Calculated properties

r2SCAN+rVV10 run on hydroxylated hexagonal La2O3(0001), with 10.0 OH per nm², band of the antisymmetric La-O stretch of O bonded to Hf and three La (one mode per cell) at the reacting site after the step O-H* + O-HfCl3* → (O)2HfCl2* + HCl (earlier: HfCl4 binds at O-H and loses Cl as HCl), 1.2 nm² cell (remark: such values missed their lab check in r2SCAN+rVV10; one of several forms of this termination; the product may have lower forms) finished: ω_harm = 471 cm-1